Simulation summary

| compound | method | remark | result |
|---|---|---|---|
| the reaction CH3CCC(CH3)O* → CH3CCCCH3* + O* on Mo(110) | harmonic transition-state theory on RPBE//rev-vdW-DF2 | - | log10(k_f/s⁻¹) at 200 °C 10.8; log10(k_f/s⁻¹) at 300 °C 11.2; log10(k_f/s⁻¹) at 400 °C 11.5; log₁₀(k_−1/s⁻¹), reverse step, per site with θ = 1 for each reacting adsorbate, T = 300 °C -1.3; log10 of the reactive sticking probability at 300 °C 0.0 |
| bond scission of adsorbed AlHCl2 that gives AlHCl* and Cl* on rhodium (111) | harmonic transition-state theory on r2SCAN+rVV10//rev-vdW-DF2 | the same calculation in rev-vdW-DF2 missed its lab check on barriers; the slab's lower magnetic state isn't used | log10(k_f/s⁻¹) at 200 °C 10.8; log10(k_f/s⁻¹) at 300 °C 11.1; log10(k_f/s⁻¹) at 400 °C 11.3; log10 of the reactive sticking probability at 300 °C 0.0 |